Calculated properties

We ran r2SCAN meta-GGA on Y3Zn2Ga7 (Cmmm) and found that its optical reflectivity R at 450 nm is 58 %, its optical reflectivity R at 550 nm is 59 %, its optical reflectivity R at 633 nm is 58 % and its optical reflectivity R at 650 nm is 58 %.

When the scandium thallium boride Sc3TlB (Pm-3m, No. 221) is calculated with r2SCAN meta-GGA, the real permittivity ε′ at 633 nm is 5.1 and the ε2 at 633 nm is 12.

When the strontium nickel iridium oxide Sr3NiIrO6 (R-3c, No. 167) is calculated with HSE06 hybrid DFT, the effective mass of holes mh along the highest-mass direction is 3.4 mₑ, the hole DOS effective mass is 1.4 mₑ and the Nv at 300 K is 4.4e+19 cm^-3.

When the yttrium silver germanide YAg2Ge2 (I4/mmm, No. 139) is calculated with r2SCAN meta-GGA, the interband contribution to ε2 at 3 eV is 12 and the interband contribution to ε2 at 5 eV is 8.8.

We ran r2SCAN meta-GGA on the sodium gold germanide NaAuGe (Imm2, No. 44) and found that its DOS(EF) (with SOC) is 0.27 per eV per atom.

We ran r2SCAN+U on the zinc nickel hafnium oxide ZnNiHfO4 (Imma, No. 74) and found that its EFG tensor eigenvalue Vzz for Zn is -2.48 ×10²¹ V/m², its quadrupole asymmetry parameter for zinc is 0.24, its unsigned quadrupole coupling constant (QCC) of Zn is 7.33 MHz, its max. NQR freq. (Zn) is 2.17 MHz, its EFG tensor eigenvalue Vzz for Ni is 3.03 ×10²¹ V/m² and its quadrupole asymmetry parameter for nickel is 0.10.

We ran r2SCAN meta-GGA on intermetallic Sc4Co2Au (R-3m, No. 166) and found that its n(Sc 3d) per atom summed over filled states is 1.9, its occupied Sc 3d band centre relative to EF is -1.56 eV, its n(Co 3d) per atom summed over filled states is 7.9, its occupied Co 3d band centre relative to EF is -1.72 eV, its n(Au 5d) per atom summed over filled states is 9.5 and its occupied Au 5d band centre relative to EF is -5.58 eV.

We ran r2SCAN + SOC on C14H12Cl2Cu2N6 (C2/c) and found that its magnitude of the valence-band spin splitting is 0.00 meV, its VB spin-splitting coefficient α is 0.00 eV Å, its spin-splitting energy ΔE (CB) is 0.00 meV and its spin-splitting coefficient αCB is 0.00 eV Å.

We ran r2SCAN meta-GGA on the hafnium copper germanide HfCuGe (Pnma, No. 62) and found that its formation energy is -0.53 eV/atom.

When intermetallic SrHfNi10 (Pmmm, No. 47) is calculated with r2SCAN meta-GGA, the ħω_p is 3.69 eV, the RMS Fermi velocity is 3.03 ×10⁵ m/s, the ρ·λ is 12.7 ×10⁻¹⁶ Ω m², the minimum plasma frequency is 3.08 eV, the maximum plasma frequency is 4.14 eV and the best-axis ρλ is 10.1 ×10⁻¹⁶ Ω m².

When the rubidium lithium indium arsenide Rb2LiInAs2 (Ibam, No. 72) is calculated with r2SCAN+rVV10, the formation energy is -0.70 eV/atom.

When intermetallic Y6Ni2Pd (Immm, No. 71) is calculated with r2SCAN meta-GGA, the interband contribution to ε2 at 0.5 eV is 68, the interband contribution to ε2 at 0.75 eV is 43, the interband contribution to ε2 at 1 eV is 32, the interband contribution to ε2 at 1.25 eV is 29, the interband contribution to ε2 at 1.5 eV is 27 and the interband contribution to ε2 at 2 eV is 21.